Within r2SCAN+rVV10, CuCd$_2$GaTe$_4$ (No. 121) is found to have a bulk modulus B of 49 GPa.

beta-HfNI was studied in r2SCAN+rVV10, where its bulk modulus B equals 54 GPa.

Within r2SCAN+rVV10, Sc$_3$In$_2$Se$_6$ (No. 12) is found to have a bulk modulus B of 45 GPa.

CsS$_2$O$_4$ (No. 14) was studied in r2SCAN meta-GGA, where its bulk modulus B equals 13 GPa.

Within r2SCAN+rVV10, Cs3BS3 (P21/c) is found to have a bulk modulus B of 18 GPa.

Within r2SCAN meta-GGA, YZr$_5$Ru$_6$ (No. 65) is found to have a bulk modulus B of 178 GPa.

YSc$_4$Pd$_5$ (No. 123) was studied in r2SCAN meta-GGA, where its bulk modulus B equals 116 GPa.

CoMnSc$_2$O$_6$ (No. 14) was studied in r2SCAN+U, where its bulk modulus B equals 189 GPa.